Crystal	Space group	Case	Functional	Remark	Result
fluorite-type CoSi2	Fm-3m	(110) surface, 7.6 Å film	DFT (PBE)	-	density of states N(E) averaged over approximately EF ± 0.2 eV 0.691 states/eV per atom
trigonal CoCu (10-10)	P-3m1, trigonal	4.3 Å thick layer	DFT (PBEsol)	-	density of states N(E) averaged over approximately EF ± 0.2 eV 0.890 states/eV per atom; spin polarization near the Fermi level -63.24 %; maximum local spin moment 1.721 μ_B
tetragonal NaAlGe (100)	P4/nmm, tetragonal	12.4 Å thick layer	DFT (PBEsol)	-	density of states N(E) averaged over approximately EF ± 0.2 eV 0.100 states/eV per atom
PdCuSn2	Pnnm	(010) surface, 7.0 Å film	DFT (PBEsol)	doubtful	density of states N(E) averaged over approximately EF ± 0.2 eV 0.439 states/eV per atom
tetragonal TiSb2 (101)	I4/mcm, tetragonal	10.8 Å thick layer	DFT-LDA	-	density of states N(E) averaged over approximately EF ± 0.2 eV 0.676 states/eV per atom
AuAg3	-	(0001) slab, about 10 Å thick, with magnesium in place of the outermost silver	DFT (PBE)	doubtful	density of states N(E) averaged over approximately EF ± 0.2 eV 0.306 states/eV per atom
SrPd2As2	I4/mmm	-	DFT (PBEsol)	-	density of states N(E) averaged over approximately EF ± 0.2 eV 0.380 states/eV per atom
orthorhombic CuAl2 (010)	Cmmm, orthorhombic	5.8 Å thick layer	revPBE+D3(BJ)	-	density of states N(E) averaged over approximately EF ± 0.2 eV 0.351 states/eV per atom
TaSiC2	P63mc	(10-10) surface, 11.1 Å film	DFT (PBE)	-	density of states N(E) averaged over approximately EF ± 0.2 eV 0.288 states/eV per atom
MgZn	Pmmn	(100) surface, 9.3 Å film	DFT (PBE)	doubtful	density of states N(E) averaged over approximately EF ± 0.2 eV 0.324 states/eV per atom
NbN	-	(11-20) slab, ~9 Å thick	DFT (PBEsol)	-	density of states N(E) averaged over approximately EF ± 0.2 eV 0.561 states/eV per atom
ordered PtGe0.5Si0.5	-	(100) slab, ~7 Å slab cut parallel to the {110} planes of the tetragonal parent structure	SCAN	-	density of states N(E) averaged over approximately EF ± 0.2 eV 0.236 states/eV per atom
orthorhombic Ni3Pd	Pmmn, orthorhombic	-	DFT (PBE)	-	density of states N(E) averaged over approximately EF ± 0.2 eV 2.045 states/eV per atom; spin polarization near the Fermi level -82.58 %; maximum local spin moment 0.715 μ_B
4H-Cu (0001)	P63/mmc, hexagonal	14.5 Å thick layer	DFT (PBE)	-	density of states N(E) averaged over approximately EF ± 0.2 eV 0.331 states/eV per atom
monoclinic ordered NiGe0.5Si0.5 (100)	P21, monoclinic	14.0 Å thick layer	DFT (PBE)	-	density of states N(E) averaged over approximately EF ± 0.2 eV 0.425 states/eV per atom
orthorhombic ordered NbAs0.5P0.5	Imm2, orthorhombic	-	DFT (PBE)	doubtful	density of states N(E) averaged over approximately EF ± 0.2 eV 0.174 states/eV per atom; avg. Fermi velocity vF 3.100 10⁵ m/s
C38-type MnAlGe (001)	-	11.7 Å thick layer	r2SCAN meta-GGA	-	density of states N(E) averaged over approximately EF ± 0.2 eV 0.612 states/eV per atom; spin polarization near the Fermi level 7.98 %; maximum local spin moment 3.011 μ_B
NiGe	-	(100) slab, about 8 Å thick, with silicon in place of the outermost germanium	DFT (PBE)	-	density of states N(E) averaged over approximately EF ± 0.2 eV 0.538 states/eV per atom
NiAl	-	(001) slab, ≈10-Å-thick layer with the outermost Al substituted by Sn, indices in the ordered crystal's lattice basis	DFT-LDA	-	density of states N(E) averaged over approximately EF ± 0.2 eV 0.548 states/eV per atom
B1 SnC	-	-	DFT-LDA	-	density of states N(E) averaged over approximately EF ± 0.2 eV 0.423 states/eV per atom; avg. Fermi velocity vF 6.713 10⁵ m/s
O3-LiMoO2	-	-	DFT (PBEsol)	-	density of states N(E) averaged over approximately EF ± 0.2 eV 0.242 states/eV per atom; avg. Fermi velocity vF 6.627 10⁵ m/s
orthorhombic Rh2Sn (100)	Pnma, orthorhombic	11.0 Å thick layer	DFT (PBEsol)	-	density of states N(E) averaged over approximately EF ± 0.2 eV 0.971 states/eV per atom
1T-TiSe2	-	-	r2SCAN meta-GGA	-	density of states N(E) averaged over approximately EF ± 0.2 eV 0.244 states/eV per atom; avg. Fermi velocity vF 3.920 10⁵ m/s
rock-salt YSe (001)	-	11.4 Å thick layer	r2SCAN meta-GGA	-	density of states N(E) averaged over approximately EF ± 0.2 eV 0.453 states/eV per atom